With HISS, we obtain for Mg on Si's site in diamond cubic Si (Fd-3m) (net spin 2 μB at charge 0 and 1 μB at charge -1) (remark: the spin is unsure; the carrier changes its orbital on the way; from an extrapolated curve; such barriers missed their lab check, and real ones can be far lower) a classical hole capture barrier at charge -1 from the configuration coordinate diagram of 0.62 eV.
Calculations on a substitutional Pt impurity at the Si site (Pt$_{\mathrm{Si}}$) in alpha-quartz SiO$_{2}$ (M$_{tot}$ = 1 μ_B at q = +1, M$_{tot}$ = 2 μ_B at q = 0) with r²SCAN (remark: the spin is unsure; a lower electronic state was found; such barriers missed their lab check, and real ones can be far lower) yield a classical hole capture barrier at charge 0 from the configuration coordinate diagram of 0.00 eV and a Marcus activation energy for hole capture by the defect in charge state 0 of 0.01 eV.
Calculations on a substitutional Y impurity at the Si site (Y$_{\mathrm{Si}}$) in beta-Si$_{3}$N$_{4}$ (M$_{tot}$ = 1 μ_B at q = 0, M$_{tot}$ = 0 μ_B at q = -1) with HSE (remark: from an extrapolated curve; such barriers missed their lab check, and real ones can be far lower) yield a classical hole capture barrier at charge -1 from the configuration coordinate diagram of 0.00 eV and a Marcus activation energy for hole capture by the defect in charge state -1 of 0.00 eV.
Calculations on a substitutional P impurity at the Hf site (P$_{\mathrm{Hf}}$) in baddeleyite-type HfO$_{2}$ (μ$_{tot}$(q = +1) = 0 μB, μ$_{tot}$(q = 0) = 1 μB, q = +1 in a metastable atomic configuration) with HISS (remark: one charge is never the lowest (negative U); the carrier changes its orbital on the way; one vibration describes it poorly; the host also self-traps holes; such barriers missed their lab check, and real ones can be far lower) yield a classical hole capture barrier at charge 0 from the configuration coordinate diagram of 0.28 eV.
With DD-r2SCAN, we obtain for Ca on Si's site in 4H-SiC (P63mc) (on the quasi-cubic site of Si, net spin 1 μB at charge +1 and 2 μB at charge 0) (remark: the spin is unsure; may be a broken-symmetry spin state; from an extrapolated curve; such barriers missed their lab check, and real ones can be far lower) a classical hole capture barrier at charge 0 from the configuration coordinate diagram of 0.08 eV.
Calculations on an interstitial Pt atom (Pt$_{\mathrm{i}}$) in wurtzite GaN (M$_{tot}$ = 0 μ_B at q = +2, M$_{tot}$ = 1 μ_B at q = +1) with r²SCAN (remark: such barriers missed their lab check, and real ones can be far lower) yield a classical hole capture barrier at charge +1 from the configuration coordinate diagram of 0.28 eV and a Marcus activation energy for hole capture by the defect in charge state +1 of 0.11 eV.
With r²SCAN, we obtain for interstitial F in zinc-blende SiGe (F-43m) (an ordered alloy, net spin 0 μB at charge +1 and 1 μB at charge 0) (remark: the same atoms are lower as another defect; one charge is never the lowest (negative U); such barriers missed their lab check, and real ones can be far lower) a classical hole capture barrier at charge 0 from the configuration coordinate diagram of 0.09 eV.
Calculations on a substitutional Ge impurity at the Al site (Ge$_{\mathrm{Al}}$) in wurtzite AlN (P6$_{3}$mc, #186) (M$_{tot}$ = 1 μ_B at q = 0, M$_{tot}$ = 0 μ_B at q = -1) with DD-r2SCAN (remark: one charge is never the lowest (negative U); one vibration describes it poorly; such barriers missed their lab check, and real ones can be far lower) yield a classical barrier for electron capture at charge state 0 (configuration-coordinate diagram) of 0.01 eV, a non-radiative electron-capture barrier by Marcus theory, starting from charge state 0 of 0.00 eV and a Marcus activation energy for hole capture by the defect in charge state -1 of 1.54 eV.
With DD-r2SCAN, we obtain for a substitutional Os impurity at the Ga site (Os$_{\mathrm{Ga}}$) in indium gallium zinc oxide (InGaZnO$_{4}$) (P2/m, #10) (ordered cation arrangement, net magnetization 2 μB (q = +1), 3 μB (q = 0)) (remark: a lower electronic state was found; such barriers missed their lab check, and real ones can be far lower) a classical barrier for electron capture at charge state +1 (configuration-coordinate diagram) of 0.04 eV, a non-radiative electron-capture barrier by Marcus theory, starting from charge state +1 of 0.03 eV, a classical hole capture barrier at charge 0 from the configuration coordinate diagram of 1.16 eV and a Marcus activation energy for hole capture by the defect in charge state 0 of 0.76 eV.
With HSE, we obtain for a substitutional Ag impurity at the Ga site (Ag$_{\mathrm{Ga}}$) in β-Ga$_{2}$O$_{3}$ (C2/m, #12) (on Ga bonded to 6 O at 2.00 Å on average, magnetization 1 μB per cell at charge +1 and 2 μB per cell at charge 0) (remark: such barriers missed their lab check, and real ones can be far lower) a classical barrier for electron capture at charge state +1 (configuration-coordinate diagram) of 0.94 eV and a non-radiative electron-capture barrier by Marcus theory, starting from charge state +1 of 1.23 eV.
Calculations on S on O's site in monoclinic ZrO2 (P21/c) (on the O site with 3 Zr neighbours at a mean 2.09 Å, net spin 0 μB at charge +4 and 1 μB at charge +3) with r²SCAN (remark: it has rearranged away from the named sites; one charge is never the lowest (negative U); one vibration describes it poorly; such barriers missed their lab check, and real ones can be far lower) yield a classical barrier for electron capture at charge state +4 (configuration-coordinate diagram) of 0.72 eV and a non-radiative electron-capture barrier by Marcus theory, starting from charge state +4 of 0.10 eV.
With HSE, we obtain for an interstitial Au atom (Au$_{\mathrm{i}}$) in alpha-Al$_{2}$O$_{3}$ (R$\bar{3}$c, #167) (μ$_{tot}$(q = +1) = 0 μB, μ$_{tot}$(q = 0) = 1 μB, q = 0 in a metastable atomic configuration) (remark: one charge is never the lowest (negative U); it has rearranged away from the named sites; from an extrapolated curve; such barriers missed their lab check, and real ones can be far lower) a classical barrier for electron capture at charge state +1 (configuration-coordinate diagram) of 0.08 eV and a non-radiative electron-capture barrier by Marcus theory, starting from charge state +1 of 0.11 eV.